First-principles data

According to the Bethe-Salpeter equation (on r2SCAN's bands), BaTeF6 (P21/m, no. 11) (gap: G0W0) has a Bethe-Salpeter binding energy Eb of the first singlet exciton of 1.733 eV, a splitting between the lowest singlet and the lowest bright exciton of 32 meV, an energy of the first non-dark singlet exciton relative to the lowest singlet of 32 meV, a total oscillator strength of the lowest bright exciton of 1.26 per nm³, a polarization-maximized oscillator strength of the lowest bright excitonic transition of 3.8 per nm³ and an E(S1) − E(T1) of 1461.0 meV.

At the DD-r2SCANH with spin-orbit coupling level, Mg2SeS (R3m) shows a computed VBM–CBM gap of 4.64 eV.

According to Boltzmann equation in PET-MAD, on a structure that the potential relaxed and DFT didn't, ZnGeN2 (I-42d) (temperature: 300) has an average phonon thermal conductivity at 300 K from Boltzmann transport with an ML potential of 64.50 W m⁻¹ K⁻¹, a maximum directional lattice thermal conductivity κ_lat at T = 300 K (BTE with MLIP force constants) of 67.79 W m⁻¹ K⁻¹, a MLIP-BTE phonon thermal conductivity at 300 K, minimised over all directions of 62.86 W m⁻¹ K⁻¹, a max/min LTC anisotropy at 300 K (MLIP-BTE) of 1.08, a mean phonon thermal conductivity κph at 300 K for isotopically pure material (Boltzmann transport, machine-learned force field) of 71.14 W m⁻¹ K⁻¹ and a mean ratio of phonon linewidth to phonon frequency at 300 K from the Boltzmann equation with MLIP force constants of 0.60 %.

According to r²SCAN, a (100) slab of CaTa2O6 (P42/mnm, no. 136) has an IP of 7.79 eV.

At the r²SCAN level, a (11-24) slab of Sr2Pb (P63/mmc, no. 194) shows a surface formation energy of 0.61 J m-2.

At the vdW-DF3-opt2 level, Nb4C3Cl2 (P-3m1, no. 164) shows a formation energy from the elements of -0.93 eV/atom.

According to r2SCAN+U, Ni(ClO3)2 (P21, no. 4) has a mean atomic volume of 13.7 Å³/atom.

According to r²SCAN, RuSi2 (Cmce, no. 64) has a κL along a at 300 K (BTE, r2SCAN) of 21.37 W m⁻¹ K⁻¹, a κ_lat,b (300 K, BTE, r2SCAN) of 19.61 W m⁻¹ K⁻¹, a phonon thermal conductivity along the c axis at 300 K from r2SCAN Boltzmann transport calculations of 18.79 W m⁻¹ K⁻¹, a phonon mean-free-path at a normalised accumulated thermal conductivity of 0.5 at 300 K (Peierls–Boltzmann equation, r²SCAN) of 65.1 nm, a r2SCAN-BTE orientationally averaged lattice thermal conductivity at 300 K in the isotopically pure limit of 21.02 W m⁻¹ K⁻¹ and a four-phonon scattering fraction for heat-carrying modes at 300 K from the Boltzmann transport equation with r2SCAN of 1.7 %.

At the r²SCAN level, Ti3Si (P63/mmc, no. 194) shows a mean atomic volume of 15.4 Å³/atom.

At the r2SCAN+DMFT at 600 K with no U on the anions and a fixed double counting, paramagnetic, from the conductivity under 0.5 eV level, LiCu2Mn6Te9 (Pmmn, no. 59) shows a plasma energy from the DMFT conductivity integrated up to 0.5 eV of 1.87 eV.

According to anisotropic Eliashberg theory in r2SCAN, Co3NiSi8 (Pm-3m, no. 221) has a superconducting transition temperature from anisotropic Eliashberg theory in r2SCAN, including any correction for spin-orbit coupling of 0.0 K.

According to r²SCAN, a (001) slab of GdFeNi4 (Pmma, no. 51) has a surface formation energy of 1.98 J m-2.